First-principles data

Task: estimate the r²SCAN+rVV10 result for triclinic BaBeAlI7 in P1, No. 1.
Answer: calculated density 4.22 g/cc and cohesive energy of the solid 3.09 eV/atom

Task: estimate the r²SCAN+rVV10 result for Tl2TeCl6 in Fm-3m.
Answer: formation energy -1.03 eV/atom